First-principles data

Formula & Space group & System & Functional & Remark & Result \\
\hline
gas-phase ion-pair formation e⁻ + Hf(NMe2)3(OAc) → Hf(NMe2)3⁺ + OAc⁻ + e⁻ & - & - & ωB97M-V//ωB97X-D3(BJ) & not checked against measurements & 0 K thermochemical limit for the reaction 8.03 eV \\
amorphous SiO2 with 4.1 OH per nm² & - & band of the bend of OH bonded to Si (mixed with the antisymmetric Si-O stretch of OH bonded to Si; the 3rd highest in wavenumber of 3 such; one mode per cell) at the reacting site before the step O-H* + (O)2Hf(NEtMe)2* → (O)3Hf(NEtMe)* + HNEtMe (earlier: Hf(NEtMe)4 binds at O-H and loses NEtMe as HNEtMe, then the grafted group loses NEtMe as HNEtMe to another O-H), 1.5 nm² cell & PBEsol & not checked against measurements; one small patch, and a learned potential made the glass & infrared intensity per cell for polarization perpendicular to the surface 5.0 km/mol \\
the reaction CHC(O)CHCC* → CHCCHCC* + O* on Al/Ru-terminated RuAl(110) & - & - & optB88-vdW//rev-vdW-DF2 & not checked against measurements & ΔEr (each adsorbed species calculated separately) -0.96 eV \\
rutile TiO2 & P42/mnm & F_O–F_O complex, charge 0, spin 1, about C2 symmetry, nucleus: Ti with 6 O at 2.00 to 2.03 Å, with the most spin, mean of 2 alike & DD-PBE0 on HSE06 geometries & - & Voronoi atomic spin population ρ 0.584 electrons \\
InCl(NC4H8) + Cl channel of gas-phase InCl2(NC4H8) dissociation & - & ligand: pyrrolidino & CCSD(T)//ωB97X-D3(BJ) & not checked against measurements & bond dissociation energy D_0 3.68 eV \\
amorphous 2:3:1 indium-gallium-zinc oxide & - & O atom (of a hydroxyl; neighbours Zn at 1.96 Å (which has 4 O), Zn at 2.13 Å (5 O); H at 0.970 Å; 0.97 Å from the defect) at interstitial H (charge -1; as a hydroxyl; nearest metals Zn at 2.3 Å, Zn at 2.4 Å, Ga at 2.5 Å, Ga at 2.6 Å and Zn at 2.7 Å) & r²SCAN ΔSCF & a learned potential made the glass; metals trap two of the electrons, and in HSE06 such forms are almost never as stable as charge +1; without the cell's charged background, about 0.2 eV higher per unit of positive charge & O 1s BE shift vs. mean O BE of the defect-free film 0.32 eV \\
conversion of adsorbed HCOOH to adsorbed HCOO plus adsorbed hydrogen on Ir(211) covered beforehand by 1.6 hfac per nm² & - & 1.82 nm² cell, hfac: hexafluoroacetylacetonate & RPBE//rev-vdW-DF2 & the clean surface's cell may differ in width & change in apparent activation energy relative to the clean surface, both measured from the gas phase -0.05 eV \\
gaseous GaC9H23N2, the monomer of Ga2(tBu)4(CH5N2)2 (CH5N2 has SMILES C[N-]N) & - & from the crystal with space group P21/c, 2 formula units per primitive cell, hypothetical packing copied from the Al analogue, an ordered model of a disordered crystal & rev-vdW-DF2 & - & μ 1.49 D; lowest harmonic vibrational frequency 21 cm-1 \\